DFT results

tetragonal sodium tetrafluoroaurate (NaAuF₄) (space group I4/mcm) by DFT (r2SCAN) → gravimetric heat capacity at constant volume (298 K) 0.431 J g⁻¹ K⁻¹
α-calcium chromite by hybrid DFT (HSE06) → ion-clamped dielectric constant 3.96, refractive index 1.99, optical anisotropy Δn 0.232, normal-incidence reflectance below the band gap 0.110, electronic polarizability 9.72 Å³ per formula unit
orthorhombic Ba2SiO4 (space group Pnma), Ba 3d5/2 core level by hybrid DFT (HSE06) → core-level binding energy referenced to the VBM 773.31 eV
orthorhombic TiRuSi (space group Pnma), holes in the valence band by HSE06 with spin–orbit coupling → S (600 K, doping 1e+18 cm⁻³) 3 μV/K, S (600 K, doping 1e+19 cm⁻³) 5 μV/K, S (600 K, doping 1e+20 cm⁻³) 22 μV/K, S (600 K, doping 1e+21 cm⁻³) 44 μV/K
orthorhombic Ba₃Sr₄O₇ (space group Immm), at 300 kelvin by DFT (r2SCAN) → κL,a 2.5 W m-1 K-1, b-axis lattice thermal conductivity 2.2 W m-1 K-1, LTC along the c-axis 2.0 W m-1 K-1
hexagonal molybdenum tribromide (MoBr₃) (space group P6₃/mcm), at 600 kelvin by r2SCAN+U+rVV10 → grain-interior phonon thermal conductivity parallel to a at 100 nm grain size 0.30 W m-1 K-1, b-axis κph within one 100 nm crystallite 0.30 W m-1 K-1, κL ∥ c (within one 100 nm grain) 4.3 W m-1 K-1
Cs5As2Br12 (space group R-3m) by r2SCAN+rVV10 → vibrational free energy at 50 K 14 meV/atom, vibrational free energy at 100 K 4 meV/atom, vibrational free energy at 200 K -31 meV/atom, vibrational free energy at 298 K -78 meV/atom, vibrational free energy at 600 K -267 meV/atom, vibrational free energy at 1000 K -578 meV/atom
tetragonal NaAlGe (space group P4/nmm), holes in the valence band by HSE06 with spin–orbit coupling → S (600 K, doping 1e+18 cm⁻³) 50 μV/K, S (600 K, doping 1e+19 cm⁻³) 51 μV/K, S (600 K, doping 1e+20 cm⁻³) 60 μV/K, S (600 K, doping 1e+21 cm⁻³) 58 μV/K
orthorhombic magnesium orthosilicate (Mg₂SiO₄) (space group Cmc2₁), holes in the valence band by r2SCAN with spin–orbit coupling → S (900 K, doping 1e+18 cm⁻³) 844 μV/K, S (900 K, doping 1e+19 cm⁻³) 646 μV/K, S (900 K, doping 1e+20 cm⁻³) 448 μV/K, S (900 K, doping 1e+21 cm⁻³) 252 μV/K
orthorhombic Ba₄MnRuO₈ (space group Cmmm) by r2SCAN+U → energy above the convex hull 0.0 meV/atom, theoretical density 6.40 g cm⁻³
monoclinic LiLa(CN₂)₂ (space group P2₁/m) by DFT (r2SCAN) → ion-clamped dielectric constant 4.02, ionic dielectric constant ε_ion 7.09, refractive index 2.00, optical anisotropy Δn 0.382, normal-incidence reflectance below the band gap 0.112, electronic polarizability 12.2 Å³ per formula unit
AgAlGeO4 (space group I-4), at 600 K by DFT (r2SCAN) → median mean free path of heat-carrying phonons 3.9 nm, median group velocity of heat-carrying phonons 2.1 km/s, median relaxation time of heat-carrying phonons 2.2 ps